First-principles data

Within OFR2, orthorhombic Ba₄CuAgO₈ in Cmmm (remark: doubtful: it includes the strain energy of another functional's geometry) is found to have an energy of mixing from Ba2CuO4 and Ba2AgO4 in the I4/mmm structure of -0.302 meV/atom.